{"formula": "ZnSr4", "sg": "I4/mmm, tetragonal", "case": "neutral missing Sr atom (13-fold site), 25-atom cell, Zn-rich", "xc": "r²SCAN+rVV10", "formation energy E_f [eV]": 1.23}
{"formula": "Pb4SnZnTe6", "sg": "P1", "case": "neutral Pb-on-Te antisite (next to 6 Pb), 36-atom cell, from the pure elements", "xc": "r2SCAN", "remark": "doubtful: it includes the strain energy of another functional's geometry", "formation energy E_f [eV]": 2.31}
{"formula": "Sn3Si8C3", "sg": "Cm, monoclinic", "case": "neutral missing Si atom (site 3 of 8), 42-atom cell, from the pure elements", "xc": "PET-OMAD-S (machine-learned potential)", "formation energy E_f [eV]": -0.24}
{"formula": "Ti4CuAl", "sg": "P4/mmm", "case": "neutral Ti vacancy (next to 4 Al and 8 Ti), 24-atom cell, from the pure elements", "xc": "LDA", "remark": "doubtful: it includes the strain energy of another functional's geometry", "formation energy E_f [eV]": 2.60}